First-principles data

1. Be2C (Fm-3m), +1.5% biaxial strain in the (001) plane: DFT-PBEsol energy relative to the unstrained structure 5.402 meV/atom, mean in-plane stress σ$_∥$ (positive = tensile) 8.436 GPa
2. wurtzite ZnO (P63mc), -1.5% biaxial strain in the (0001) plane, other dimensions held: Tersoff (force field) energy relative to the unstrained structure 5.607 meV/atom, mean in-plane stress σ$_∥$ (positive = tensile) -5.239 GPa
3. Al$_2$PAs (P3m1), ε$_{biax}$ = +1.2% in the (11-20) plane: PET-OMat-S+D3(BJ) (machine-learned potential) energy relative to the unstrained structure 3.047 meV/atom, mean in-plane stress σ$_∥$ (positive = tensile) 1.914 GPa
4. MgO, ε$_{biax}$ = +2.4% in the (001) plane: DFT-PBEsol energy relative to the unstrained structure 9.918 meV/atom, mean in-plane stress σ$_∥$ (positive = tensile) 6.721 GPa
5. NaTlO2 (R-3m), -3% biaxial strain in the (0001) plane, other dimensions held: DFT-PBEsol energy relative to the unstrained structure 20.63 meV/atom, mean in-plane stress σ$_∥$ (positive = tensile) -8.368 GPa
6. GaBPSb (P3m1), -4.5% [0001] uniaxial strain, lateral dimensions fixed: DFT-PBEsol energy relative to the unstrained structure 32.17 meV/atom
7. zinc-blende BeS (F-43m), +2.4% uniaxial strain along [111]: PET-MAD-S 1.6 (machine-learned potential) energy relative to the unstrained structure 5.074 meV/atom, uniaxial stress (tension positive) 4.613 GPa
8. NaCl-type MgSe, -1.5% [110] uniaxial strain: PET-MAD-S 1.6 (machine-learned potential) energy relative to the unstrained structure 1.783 meV/atom, uniaxial stress (tension positive) -1.829 GPa
9. rock-salt NaBr (Fm-3m), +1% [001] uniaxial strain: r2SCAN+D3(BJ) energy relative to the unstrained structure 0.377 meV/atom, uniaxial stress (tension positive) 0.491 GPa
10. InP, +1.5% biaxial strain parallel to (001), zero out-of-plane strain: PET-MAD-S 1.6 (machine-learned potential) energy relative to the unstrained structure 4.913 meV/atom, mean in-plane stress σ$_∥$ (positive = tensile) 1.990 GPa
11. cubic TaKO$_3$, ε$_{biax}$ = -2.4% in the (001) plane: DFT-PBE energy relative to the unstrained structure 24.48 meV/atom, mean in-plane stress σ$_∥$ (positive = tensile) -12.86 GPa
12. B$_2$NP (Amm2), -3% [100] uniaxial strain: PBE+D3 energy relative to the unstrained structure 14.02 meV/atom, uniaxial stress (tension positive) -14.32 GPa
13. L12 Pd$_3$Ti, -0.8% [001] uniaxial strain: SevenNet-0 (machine-learned potential) energy relative to the unstrained structure 0.299 meV/atom, uniaxial stress (tension positive) -0.784 GPa
14. GaAs, +2.4% [110] uniaxial strain: GFN1-xTB (tight binding) energy relative to the unstrained structure 3.157 meV/atom, uniaxial stress (tension positive) 1.724 GPa
15. C15 Zn$_2$Zr (Fd-3m), -3% [001] uniaxial strain, lateral dimensions fixed: PET-MAD-S 1.6 (machine-learned potential) energy relative to the unstrained structure 10.01 meV/atom, uniaxial stress (tension positive) -6.686 GPa
16. hexagonal ZnS, +3% biaxial strain parallel to (0001), zero out-of-plane strain: Stillinger-Weber (force field) energy relative to the unstrained structure 17.09 meV/atom, mean in-plane stress σ$_∥$ (positive = tensile) 4.563 GPa
17. tetragonal GeO$_2$, ε$_{biax}$ = +1% in the (001) plane: optB86b-vdW energy relative to the unstrained structure 1.815 meV/atom, mean in-plane stress σ$_∥$ (positive = tensile) 3.376 GPa
18. GaBP2 (P3m1), +1.2% biaxial strain in the (0001) plane: PET-OMat-S (machine-learned potential) energy relative to the unstrained structure 3.093 meV/atom, mean in-plane stress σ$_∥$ (positive = tensile) 2.512 GPa
19. A15 SnNb$_3$ (Pm-3n), +1.5% biaxial strain parallel to (001), zero out-of-plane strain: DFT-PBEsol (remark: doubtful) energy relative to the unstrained structure 7.190 meV/atom
20. B3 BeTe, +3.6% biaxial strain parallel to (110), zero out-of-plane strain: PET-MAD-S 1.6 (machine-learned potential) energy relative to the unstrained structure 23.68 meV/atom, mean in-plane stress σ$_∥$ (positive = tensile) 4.316 GPa
21. rock-salt LiCl, ε$_{biax}$ = +2.4% in the (001) plane: DFT-PBE energy relative to the unstrained structure 2.481 meV/atom, mean in-plane stress σ$_∥$ (positive = tensile) 1.180 GPa
22. L12 ScPt3 (Pm-3m), +1.5% uniaxial strain along [001]: PET-MAD-S 1.6 (machine-learned potential) energy relative to the unstrained structure 1.853 meV/atom, uniaxial stress (tension positive) 2.439 GPa
23. Ca$_2$N (R-3m), ε$_{biax}$ = -0.75% in the (0001) plane: PET-OMAD-S (machine-learned potential) energy relative to the unstrained structure 1.188 meV/atom, mean in-plane stress σ$_∥$ (positive = tensile) -1.083 GPa
24. Ge$_2$Si (I4$_1$/amd), ε$_{biax}$ = +3% in the (001) plane: LAK energy relative to the unstrained structure 18.54 meV/atom, mean in-plane stress σ$_∥$ (positive = tensile) 4.153 GPa
25. AlBP2 (P3m1), +1.5% uniaxial strain along [1-100]: DFT-PBE energy relative to the unstrained structure 1.934 meV/atom, uniaxial stress (tension positive) 2.567 GPa
26. HgSrO$_2$ (R-3m), ε$_{biax}$ = +0.75% in the (0001) plane: MACE-MPA-0 (machine-learned potential) energy relative to the unstrained structure 0.643 meV/atom, mean in-plane stress σ$_∥$ (positive = tensile) 0.641 GPa
27. AlB2-type TaB2 (P6/mmm), -2% biaxial strain in the (11-20) plane: PET-MAD-S 1.6 (machine-learned potential) energy relative to the unstrained structure 13.13 meV/atom, mean in-plane stress σ$_∥$ (positive = tensile) -11.72 GPa
28. rhombohedral Sb (R-3m), -1.5% biaxial strain in the (10-10) plane: DFT-PBEsol energy relative to the unstrained structure 2.808 meV/atom, mean in-plane stress σ$_∥$ (positive = tensile) -1.030 GPa
29. NaCl, +1.5% biaxial strain parallel to (001), zero out-of-plane strain: SevenNet-0+D3(BJ) (machine-learned potential) energy relative to the unstrained structure 2.196 meV/atom, mean in-plane stress σ$_∥$ (positive = tensile) 1.034 GPa
30. GaBAsSb (R3m), ε$_{biax}$ = +1.6% in the (0001) plane: MACE-MPA-0 (machine-learned potential) energy relative to the unstrained structure 4.837 meV/atom, mean in-plane stress σ$_∥$ (positive = tensile) 2.247 GPa
31. Heusler LiPd2Ge (Fm-3m), -3% uniaxial strain along [001]: DFT-PBEsol (remark: doubtful) energy relative to the unstrained structure -0.750 meV/atom
32. CsAu (Pm-3m), -2.4% uniaxial strain along [001]: MACE-MPA-0 (machine-learned potential) energy relative to the unstrained structure 1.232 meV/atom, uniaxial stress (tension positive) -0.394 GPa